First-principles data

| crystal | space group | case | functional | remark | result |
|---|---|---|---|---|---|
| β-Si<sub>3</sub>N<sub>4</sub> | - | Ir interstitial defect (Ir<sub>i</sub>), most favourable atomic arrangement for each defect charge | HSE06 | not checked against measurements | acceptor ionization energy (-/0) 3.28 eV; pressure dependence of the (0/-1) level above E<sub>V</sub>, d(E<sub>T</sub> − E<sub>V</sub>)/dP 1 meV/GPa; d(E<sub>C</sub> − E<sub>T</sub>)/dp, 0/-1 level 13 meV/GPa |
| 4H-SiC | P63mc | interstitial Ta | G0W0 from r2SCAN + r2SCAN relaxation energies | a lower state may be missing; spin-orbit coupling matters here, and is left out; less sure for a partly filled d or f shell; a charge may not be stable; an unsure finite-size correction; the host's gap may be too narrow; not converged with the cell's size; not checked against measurements | trap level E<sub>t</sub> − E<sub>v</sub> (4+/5+) 0.07 eV |
| diamond (C) | - | complex formed by a lattice vacancy and substitutional N (V<sub>C</sub>–N<sub>C</sub>), most favourable atomic arrangement for each defect charge | r2SCAN | - | trap level E<sub>t</sub> − E<sub>v</sub> (0/+) 0.43 eV; pressure dependence of the (+1/0) level above E<sub>V</sub>, d(E<sub>T</sub> − E<sub>V</sub>)/dP 3 meV/GPa; d(E<sub>C</sub> − E<sub>T</sub>)/dp, +1/0 level 3 meV/GPa |
| Cd dissolved interstitially in a-SiCN:H with 39% H | - | most stable site in each amorphous cell, cell-averaged | r2SCAN | not checked against measurements; the glass is a bond-switching model | trap level E<sub>t</sub> − E<sub>v</sub> (0/2+) 0.70 eV |
| Zn_Mo in free-standing monolayer 2H-MoTe<sub>2</sub> | - | - | rev-vdW-DF2 | such values missed their lab check | trap level E<sub>t</sub> − E<sub>v</sub> (2-/-) 1.30 eV; trap depth E<sub>c</sub> − E<sub>t</sub> (2-/-) -0.19 eV; charge-state transition energy E(-1/-2) on the absolute vacuum scale -3.78 eV |
| cubic BAs | F-43m | Cl on As's site | r2SCAN with HSE06 band edges | - | trap level E<sub>t</sub> − E<sub>v</sub> (+/2+) 0.33 eV; trap depth E<sub>c</sub> − E<sub>t</sub> (+/2+) 1.49 eV |
| an extra Ru atom in amorphous Ta3N5 | - | mean over cells' lowest sites | PBEsol on r2SCAN geometries | not checked against measurements; a learned potential made the glass; charge or spin leaves the guest in some cells | trap level E<sub>t</sub> − E<sub>v</sub> (+/2+) 1.00 eV; trap level E<sub>t</sub> − E<sub>v</sub> (0/+) 1.12 eV |
| substitutional Ru–Se vacancy complex, with Ru at the W site, in freestanding monolayer 2H-WSe<sub>2</sub> | - | - | rev-vdW-DF2 | such values missed their lab check | trap level E<sub>t</sub> − E<sub>v</sub> (0/+) 0.00 eV; donor ionization energy (0/+) 1.60 eV; charge-state transition energy E(+1/0) on the absolute vacuum scale -5.32 eV; acceptor ionization energy (-/0) 1.49 eV; trap depth E<sub>c</sub> − E<sub>t</sub> (-/0) 0.11 eV; charge-state transition energy E(0/-1) on the absolute vacuum scale -3.83 eV |
| zinc-blende Si<sub>0.5</sub>Ge<sub>0.5</sub> | - | native Ge interstitial (Ge<sub>i</sub>), alloy with ordered site occupancies, energetically preferred defect structure taken separately for each charge | r2SCAN | the same atoms are lower as another defect; not checked against measurements | trap level E<sub>t</sub> − E<sub>v</sub> (0/2+) 0.30 eV; pressure dependence of the (+2/0) level above E<sub>V</sub>, d(E<sub>T</sub> − E<sub>V</sub>)/dP -7 meV/GPa; d(E<sub>C</sub> − E<sub>T</sub>)/dp, +2/0 level -11 meV/GPa |
| low-density amorphous InGaZnO<sub>4</sub> (4.75 g/cm³) with one O atom replaced by N | - | threefold O site in the pristine host, with Ga at 1.80 Å and Zn at 1.91 and 2.10 Å | HSE06 | a learned potential made the glass; not checked against measurements, and a related check on crystals missed; one site in one model | trap level E<sub>t</sub> − E<sub>v</sub> (-/+) 1.72 eV |
| Cu_i in amorphous La<sub>2</sub>O<sub>3</sub> | - | most stable site in each amorphous cell, cell-averaged | r2SCAN | not checked against measurements; a learned potential made the glass | trap level E<sub>t</sub> − E<sub>v</sub> (+/2+) 0.50 eV |
| monoclinic HfO<sub>2</sub> | No. 14 | N at the O position (N<sub>O</sub>), O site in a shell of 3 Hf, mean radius 2.08 Å, charge states +5 and +4 with net moments of 0 μB and 1 μB respectively | r2SCAN | it has rearranged away from the named sites; an unsure charge correction; one charge would lose its carrier to a band; the host itself traps this carrier about as well; this method missed its lab check | trap level E<sub>t</sub> − E<sub>v</sub> (4+/5+) -0.17 eV; trap depth E<sub>c</sub> − E<sub>t</sub> (4+/5+) 4.76 eV |